{"formula": "TaS₂", "sg": "Pa3̄", "xc": "DFT-r2SCAN", "density of states N(E) averaged over approximately E_F ± 0.4 eV [states/eV per atom]": 0.819}
{"formula": "MnFe₄Al₃", "sg": "P4/mmm", "case": "under uniaxial strain of -1% in the [001] direction", "xc": "DFT-PBEsol", "a-axis lattice constant [Å]": 2.813, "cell length c [Å]": 11.27, "density [g/cm³]": 6.688, "mean distance to the closest neighbouring atom [Å]": 2.418, "minimum first-shell coordination distance d_min of Fe [Å]": 2.386, "maximum first-shell bond length around iron [Å]": 2.899}